Simulation summary

compound  system  theory  remark  result
reaction cyclo[C(CH2CH3)CH2CHCHCHCH]* → PhEt* + H* on Mo(110)  PhEt: ethylbenzene  harmonic transition-state theory on rev-vdW-DF2  this method missed its lab check on barriers  log10(k_f/s⁻¹) at 200 °C 13.0; log10(k_f/s⁻¹) at 300 °C 13.1; log10(k_f/s⁻¹) at 400 °C 13.1; log10 of the reverse rate constant in s⁻¹ at 300 °C, per site at unit coverages 3.8
Me-amd ligand loss from AlH2(Me-amd)* to give AlH2* and Me-amd* on the (0001) surface of ruthenium  Me-amd: N,N'-dimethylacetamidinate  harmonic transition-state theory on rev-vdW-DF2  this method missed its lab check on barriers  log10(k_f/s⁻¹) at 200 °C 5.2; log10(k_f/s⁻¹) at 300 °C 6.1; log10(k_f/s⁻¹) at 400 °C 6.7; log10 of the reverse rate constant in s⁻¹ at 300 °C, per site at unit coverages 10.3; log10 of the reaction probability per incident gas molecule at 300 °C 0.0